formula, system, method, remark, result
the reactant complex of the gas-phase reaction Hf(CH3O)(MeCp)2(CH3) + Si(OH)(NH2)3 → Hf(OSi(NH2)3)(CH3O)(MeCp)2 + CH4, singlet; second reactant: a molecular model of a silanol on nitride; surface modeled: silicon nitride, ωB97X-D3(BJ), -, Hf-C distance (bond that the reaction breaks) 2.27 Å; Hf-C Mayer bond order (bond that the reaction breaks) 1.08; H-O distance (bond that the reaction breaks) 0.98 Å; H-O Mayer bond order (bond that the reaction breaks) 0.84; Hf-O distance (bond that the reaction forms) 3.91 Å; Hf-O Mayer bond order (bond that the reaction forms) 0.05
an O vacancy in a stack of amorphous SiO2 between TaN(001) electrodes with 4.0 more O per nm², "9.9 Å from the electrode's outer plane at interface 2, in the amorphous SiO2, at a site bonded to 2 Si, 8.0×10¹³ per cm²", HSE06, "one site in one model; in the electrode's N vacancy, the O ends in a void beside the site; not checked against measurements", scavenging energy to move this site's O into the electrode (negative if favourable) (between the electrode's inner atoms) 4.82 eV; scavenging energy to move this site's O into the electrode (negative if favourable) (in a vacancy of N that the electrode already has) 4.50 eV